PBEsol on rescaled r2SCAN geometries predicts that a freestanding 1.05-nm-thick (110)-oriented thin film of RhAl [Pm-3m, No. 221] (thickness: 5 atomic layers, top-side adsorbate: ordered O at 8 atoms/nm², temperature: 300 K, transport direction: [1-10]) (remark: not checked against measurements) has a ballistic conductance per unit width at E − E$_{F}$ = -0.2 eV of 4.15 G₀/nm, a ballistic conductance per unit width at E − E$_{F}$ = -0.1 eV of 4.21 G₀/nm, a ballistic conductance per unit width at E − E$_{F}$ = +0.1 eV of 4.42 G₀/nm and a ballistic conductance per unit width at E − E$_{F}$ = +0.2 eV of 4.83 G₀/nm.
PBEsol on rescaled r2SCAN geometries gives a free-standing 1.06 nm thick (110) film of IrAl [Pm-3m] (5 atomic layers, with 7.9 O atoms/nm² adsorbed in an ordered layer on the top face, 300 K, current along [1-10]) (remark: not checked against measurements) a ballistic conductance per unit width at E − E$_{F}$ = -0.2 eV of 3.95 G₀/nm, a ballistic conductance per unit width at E − E$_{F}$ = -0.1 eV of 4.07 G₀/nm, a ballistic conductance per unit width at E − E$_{F}$ = +0.1 eV of 3.90 G₀/nm and a ballistic conductance per unit width at E − E$_{F}$ = +0.2 eV of 3.82 G₀/nm.
PBEsol + non-self-consistent spin-orbit coupling on rescaled r2SCAN geometries gives a free-standing 0.43 nm thick (0001) film of TaN [P-6m2] (3 atomic layers, both faces Ta-terminated, 300 K, current along [1-100]) (remark: not checked against measurements; functionals differ widely on its moments) a ballistic-limit G/W of 8.34 G₀/nm, a G$_{ballistic}$/A of 1.50 ×10¹⁵ S/m², a Sharvin conductance per unit area relative to the bulk value of 79.2 and a conductivity normalised by its bulk value at the same constant τ of 66.3.
PBEsol + non-self-consistent spin-orbit coupling on rescaled r2SCAN geometries gives a free-standing 1.35 nm thick (110) film of W [Im-3m] (6 atomic layers, 300 K, current along [001]) (remark: not checked against measurements) a ballistic-limit G/W of 19.1 G₀/nm, a G$_{ballistic}$/A of 1.11 ×10¹⁵ S/m², a Sharvin conductance per unit area relative to the bulk value of 1.24 and a conductivity normalised by its bulk value at the same constant τ of 1.07.